Calculated properties

r2SCAN+rVV10 gives La4Sb2AsSe [P2/m] an average interband ε₂ between 800 and 2500 nm of 1.5.
r2SCAN gives Pd9PtAg2 [P4/mmm] a partial DOS of Pd 4d states at EF per eV and Pd atom of 1.23, a partial DOS of Pt 5d states at EF per eV and Pt atom of 1.40 and a partial DOS of Ag 4d states at EF per eV and Ag atom of 0.10.
r2SCAN+rVV10 gives TlCrGeTe3 [P21/m] an electric field gradient Vzz at Tl of 8.81 ×10²¹ V/m², an asymmetry parameter of the electric field gradient at Tl of 0.84, an electric field gradient Vzz at Cr of 0.66 ×10²¹ V/m², an asymmetry parameter of the electric field gradient at Cr of 0.34, a magnitude of CQ(Cr) of 2.38 MHz and a max. NQR freq. (Cr) of 1.21 MHz.
r2SCAN+U gives RhTiF6 [P-1] a density of states effective mass for electrons of 4.5 m₀, a CB effective density of states at 300 K of 2.4e+20 cm⁻³, an energy offset of the next same-spin conduction band of 0.58 eV, a valence-band hole effective mass of 9.4 m₀, a mh* (DOS) of 7.8 m₀ and an effective valence band density of states (300 K) of 5.4e+20 cm⁻³.